DFT results

When LaMgInTe3 in Cmcm is calculated with r2SCAN + spin-orbit coupling, the spin-splitting energy ΔE (VB) is 0.00 meV, the valence-band linear Rashba/Dresselhaus spin-splitting coefficient is 0.00 eV Å, the conduction-electron spin splitting is 0.00 meV and the coefficient α of the linear-in-k spin splitting in the conduction band is 0.00 eV Å.
When ZnNi₄La in P6̄m2 is calculated with r2SCAN, the Zn 3d orbital occupancy per atom is 9.9 and the E_F-referenced center of mass of the occupied Zn 3d partial DOS is -7.52 eV.